| Crystal | Case | Functional | Result |
|---|---|---|---|
| silanol-terminated SiO₂ (α-cristobalite, (101) face) with 4.9 single ≡Si–OH sites per nm² | C atom (in a molecule with no bond to the surface; bonded to H, 2 C and Hf; one of 10 alike) of intact adsorbed HfCp2Me2, adsorbate coverage of 0.61 per nm² | r2SCAN on r2SCAN+rVV10 geometries | ground-state partial charge on C from Bader analysis -0.14 e; final-state partial charge on C from Bader analysis, including the charge of the core hole -1.27 e; ΔN_Bader of the adsorbate (core-hole state minus ground state, overestimates charge transfer) 0.05; range of initial-state C 1s core-level shifts among like atoms (max − min) 0.12 eV |
| monoclinic HfO₂(1̄11) hydroxylated to 2.3 bridged and 2.3 terminal OH groups/nm² | C atom (bonded to 3 H and C; one of 3 alike) of intact adsorbed dicobalt hexacarbonyl tert-butylacetylene, adsorbate coverage of 0.76 per nm² | r2SCAN on r2SCAN+rVV10 geometries | ground-state partial charge on C from Bader analysis 0.07 e; range of initial-state C 1s core-level shifts among like atoms (max − min) 0.09 eV |